At the HSE06, as a correction to r2SCAN+rVV10 level, ordered ZnSn$_{0.5}$Si$_{0.5}$N$_2$ (010) in Pmn2$_1$, orthorhombic shows a HSE06 E$_{vac}$ − E$_{VBM}$ at the most stable surface of 6.10 eV and a HSE06 electron affinity of 3.51 eV. According to HSE06 hybrid DFT, Ba2LuSi2O2Se4F3 in P4/mmm has a computed bandgap energy of 3.13 eV. According to r2SCAN meta-GGA, MgHf$_7$O$_6$N$_6$ in Pa$\bar{3}$, cubic has a mass density of 9.72 g cm⁻³, an E$_{compound}$ − E$_{competing}$ phases of 7 meV per atom and a crystal binding energy relative to isolated atoms of 7.32 eV atom⁻¹. At the r2SCAN meta-GGA level, Pd$_{18}$P$_{23}$S$_{13}$ in P1, triclinic shows a B$_0$ of 66 GPa. According to HSE06 hybrid DFT, SrCa$_2$O$_3$ in C2/m, monoclinic has a computed bandgap energy of 5.07 eV. According to r2SCAN+U, Ni$_{12}$Rh$_2$O$_{15}$ in C2/m, monoclinic has a shear elastic modulus of 99 GPa and a Young's modulus of elasticity of 254 GPa. According to r2SCAN+U, scaled to measurement, Ba2Ca(BO3)2 in C2/m has a Mn²⁺ luminescence energy from r2SCAN+U of 2.01 eV. According to r2SCAN meta-GGA, the (0001) surface of KNa11Rh6F36 in P321 (remark: may be polar) has a surface energy γ of 0.31 J m-2. At the HSE06 hybrid DFT level, Cu2HgGeTe2S2 in Fmm2 shows a computed bandgap energy of 0.44 eV. According to DD-RSH-CAM, as a correction to r2SCAN, Y$_3$ScO$_6$ (21$\bar{3}$4) in R$\bar{3}$, rhombohedral (remark: about 0.3 eV less on a face of like energy) has an E$_{vac}$ − E$_{VBM}$ (DD-RSH-CAM) of 7.13 eV and an EA (DD-RSH-CAM) of -0.44 eV. At the r2SCAN meta-GGA level, ordered Sn$_{0.5}$Ge$_{0.5}$O$_2$ (010) in P2$_1$/c, monoclinic shows a surface energy γ of 1.27 J m-2. At the r2SCAN+rVV10 level, MnSn5O12 in Pmmm shows a formation energy per atom of -1.93 eV atom⁻¹. At the r2SCAN+rVV10 level, KNbTe$_2$ (11$\bar{2}$0) in P31m, trigonal (remark: may be polar) shows a surface energy γ of 0.51 J m-2. According to HSE06+D3, famatinite-type InGa3P4 in I-42m has a computed smallest direct gap of 2.25 eV, a computed energy gap including spin-orbit interaction of 2.21 eV, a mass density of 4.46 g cm⁻³ and an E$_{compound}$ − E$_{competing}$ phases of 14 meV per atom. At the r2SCAN meta-GGA level, Ir2Ga in Pm shows a B$_0$ of 282 GPa. At the r2SCAN meta-GGA level, Nb$_{12}$InPbSi$_4$C$_6$ (11$\bar{2}$1) in P$\bar{6}$, hexagonal shows a surface energy γ of 1.99 J m-2.